- tetragonal (P42/nmc) HfO2 with Gd on 6.25% of the cation sites and compensating vacancies on 1.56% of the O sites, clamped to the polar phase's (001) plane at -2% biaxial strain, in its own lowest orientation, one quasi-random Hf30Gd2O63 cell: HSE06 on r2SCAN+rVV10 geometries (remark: the same calculation in r2SCAN+rVV10 missed its lab check) energy referenced to the polar Pca21 film 27.2 meV per formula unit
- α-cristobalite SiO2(101) with 4.9 single silanols per nm², etch step (*O)3SiCl + HCl(g) + H2O(g) → (*O)2SiCl2 + *OH + H2O(g) (HCl breaking the Si-O back bond, with H2O as the proton's relay), 1.63 nm² cell: transition-state theory on HSE06-D3(BJ)//r2SCAN+rVV10 with a CCSD(T) cluster correction (remark: r2SCAN+rVV10 missed its lab check on barriers; a higher saddle may lie on the way; a lower path may exist; a proton is already shared or passed in the adsorbed state) base-10 logarithm of the first-order rate constant in s⁻¹ for reaction of the adsorbed reactant at 25 °C -24.4, base-10 logarithm of the first-order rate constant in s⁻¹ for reaction of the adsorbed reactant at 250 °C -8.1, base-10 logarithm of the first-order rate constant in s⁻¹ for reaction of the adsorbed reactant at 600 °C 0.7
- gaseous Mg(NEtMe)(OH), name: (ethylmethylamido)(hydroxo)magnesium: binary-encounter-Bethe (BEB) theory on Hartree-Fock orbitals with an ωB97M-V threshold (remark: this method missed its lab check) σ_max (total electron-impact ionization) 15.0 Å²
- non-crystalline Ga-Zn oxide of metal composition Ga:Zn = 1:1, O atom (bonded to 1 Ga and 2 Zn; 3.41 Å from the defect) at an O vacancy holding two H (charge +2; as one H on metal and a hydroxyl; the missing O was bonded to 2 Ga and 1 Zn; nearest metals Zn at 1.7 Å, Ga at 1.8 Å, Ga at 3.0 Å, Ga at 3.1 Å and Ga at 3.6 Å): HSE06 on r2SCAN geometries (remark: such values missed their lab check; a learned potential made the glass; includes a lasting rearrangement of the glass) nuclear quadrupole coupling constant C_Q of ¹⁷O 5.33 MHz
- reaction cyclo[C(CH)CCCHCH]* → CHCCHCHCC* on Al-terminated D023-ZrAl3(110): harmonic transition-state theory on optB88-vdW//rev-vdW-DF2 (remark: the same calculation in rev-vdW-DF2 missed its lab check on barriers) 200 °C forward rate constant, log10(k/s⁻¹) -3.0, 300 °C forward rate constant, log10(k/s⁻¹) -0.2, 400 °C forward rate constant, log10(k/s⁻¹) 1.8, log10 of the reverse rate coefficient in s⁻¹ at 300 °C 4.9
- amorphous SiO2 on amorphous InGaZnO4 (model 2), Si atom (bonded to 4 O at 1.59 to 1.68 Å; 2.8 Å from the defect's centre; 3.6 Å into the amorphous SiO2 from the interface) at an O vacancy (charge +2; 2.9 Å into the amorphous SiO2 from the interface) in a stack: PBEsol ΔSCF on HSE06 geometries (remark: atoms' shifts narrowly missed their lab check; one small model of the interface; includes a wider rearrangement of the stack; atoms move off their sites; the frozen core made Si's shifts 12% too large in test molecules) Si 2p CLS vs. the same atom with the defect absent 0.56 eV, Si 2p chemical shift due to initial-state effects, relative to the same atom in the defect-free system 0.60 eV, final-state component of the Si 2p CLS vs. the same atom in the defect-free cell -0.04 eV
- zinc monoxide (ZnO), H_{i}-In_{Zn} complex, net spin moment: 1 μB for charge +1, 0 μB for charge 0, metastable defect configuration for charge 0: DFT-HSE06 (remark: one charge is never the lowest (negative U); the pair isn't bound at some charges) ΔQ in the one-dimensional configuration coordinate diagram (+1/0) 2.56 amu^½ Å, largest shift in atomic position between the relaxed +1 and 0 charge states 0.30 Å
- reaction Co(iPr-amd)2* → Co(CH3CH(CH3)NC(CH3)NC(CH3)CH3)(iPr-amd)* + H* on Co/Si-terminated CoSi(100) precovered with 10.2 H per nm², 1.56 nm² cell, iPr-amd: N,N'-diisopropylacetamidinate: r2SCAN+rVV10//rev-vdW-DF2 (remark: the same calculation in rev-vdW-DF2 missed its lab check on clean surfaces' barriers; the barrier may be far too high, as the path may not begin at the reactant's lowest pose; the energy of spin polarization is rev-vdW-DF2's; the slab's lower magnetic state isn't used; may be bound too weakly, as this method favours another spin) apparent activation energy relative to the gas-phase reactant -0.84 eV, ΔEa,app (covered − clean), with gas-phase reference states 2.31 eV
- β-Si3N4 (0001) facet functionalized with NH2 at 6.0/nm² and NH at 6.0/nm², C atom (in C4H10O2Sb; bonded to 3 H and C; one of 2 alike) of the adsorbed product of the step N-H* + Sb(OEt)3 → N-Sb(OEt)2* + EtOH, adsorption density 0.67 nm⁻²: r2SCAN+rVV10 (remark: the product may have lower forms) carbon–hydrogen bond length 1.09 Å, length of the C–C bond 1.51 Å, Δz above the uppermost heavy atom of the adsorbate-free surface 2.8 Å
- titanium trialuminide (TiAl3) (I4/mmm), D022 structure, [110] tensile loading, all other stress components relaxed to zero: DFT-r2SCAN (remark: run without spin, though a magnetic state lies lower at the highest stress) ε_trans (⊥ load, ⊥ [001]) at ε_axial = +1% 0.0 %, ε_trans (⊥ load, ⊥ [001]) at ε_axial = +2.5% 0.0 %, ε_trans (⊥ load, ⊥ [001]) at ε_axial = +5% 0.0 %, ε_trans (⊥ load, ⊥ [001]) at ε_axial = +7.5% -0.1 %, ε_trans (⊥ load, ⊥ [001]) at ε_axial = +10% -0.1 %, ε_trans (⊥ load, ⊥ [001]) at ε_axial = +12.5% -0.1 %
- non-crystalline In-Ga oxide of metal composition In:Ga = 2:1, In atom (bonded to 5 O; 2.84 Å from the defect) at interstitial H (charge +1; as a hydroxyl; nearest metals Ga at 2.5 Å, In at 2.7 Å, In at 2.8 Å, Ga at 3.1 Å and In at 3.1 Å): HSE06 on r2SCAN geometries (remark: such values missed their lab check, which had only other elements; a learned potential made the glass; includes a lasting rearrangement of the glass) ¹¹⁵In NMR quadrupolar coupling parameter C_Q -232 MHz
- Al2O3/Al0.25Ga0.75N(0001) interface, Al atom (bonded to 4 O at 1.86 to 2.08 Å; 1.6 Å from the defect's centre; 4.1 Å into the amorphous Al2O3 from the interface at the Ga face (0001) of Al0.25Ga0.75N) at an O vacancy (charge 0; 3.6 Å into the amorphous Al2O3 from the interface at the Ga face (0001) of Al0.25Ga0.75N) in a stack: r2SCAN ΔSCF on HSE06 geometries (remark: atoms' shifts narrowly missed their lab check; one small model of the interface; the glass has partly ordered; the frozen core made Al's shifts 12% off in test molecules) Al 2p CLS vs. the same atom with the defect absent -0.96 eV
- InGaZnO4 (amorphous, surface OH: 6.9 nm⁻²), band of the O-H stretch of OH bonded to two Ga (one mode per cell) at the reacting site after the step O-GaMe2* + H2O → O-GaMe(OH)* + CH4 (earlier: GaMe3 binds at O-H and loses Me as CH4), 1.2 nm² supercell: DFT-PBEsol (remark: not checked against measurements; one small patch, and a learned potential made the glass; the product may have lower forms; rough, from few k-points) in-plane infrared intensity Ix + Iy per cell 22 km/mol
- AlEt3 adsorbed on GaN(0001), with OH on three in four of the top Ga atoms and H2O on the rest, non-dissociative adsorption, θ = 0.95 nm⁻²: r2SCAN+rVV10 (remark: the slab has an unscreened polarization field; the surface is metastable, as it has a lower form; at best metastable, as a reacted form is lower in r2SCAN+rVV10) closest bonding distance of adsorbate Al to surface O 1.94 Å, largest Δd(Al-C) on adsorption 0.061 Å
- the gas-phase insertion Si(CH3)4 + SiHCl → CH3SiHClSi(CH3)2CH3: transition-state theory with Eckart tunneling on CCSD(T)//ωB97X-D3(BJ) (remark: the same calculation in ωB97M-V missed its lab check on rates; may be far slower at low pressure) log₁₀[k∞(100 °C)/(cm³ molec⁻¹ s⁻¹)] -25.3, log₁₀[k∞(200 °C)/(cm³ molec⁻¹ s⁻¹)] -23.0, log₁₀[k∞(300 °C)/(cm³ molec⁻¹ s⁻¹)] -21.5, log₁₀[k∞(400 °C)/(cm³ molec⁻¹ s⁻¹)] -20.4
- elemental silicon (Si), Pt_{Si}-As_{Si} complex, total magnetic moment 0 μB for q = +1 and 1 μB for q = 0: HISS (remark: this method missed its lab check) ε(+1/0) − Ev 0.72 eV, donor ionization energy (+1/0) 0.70 eV